vdW-DF3-opt1 run on tetragonal Sr2Ir2GaSn in P4mm finished: V/N = 23.9 Å³ per atom
mBJ run on tetragonal Cs2Na2SeTe in P4mm finished: calculated E_gap = 3.65 eV